DFT results

With MACE-MPA-0 (machine-learned potential), we obtain for HfSnO4 [#65] a cell volume per atom of 12.7 Å³ per atom.